Calculated properties

Crystal & Symmetry & Case & Theory & Calculated lowest direct band-gap energy E$_{dir}$ [eV] \\
\hline
trigonal SrNiSO$_6$ & P312 & -0.5% biaxial strain in the (0001) plane & HLE17 & 1.480 \\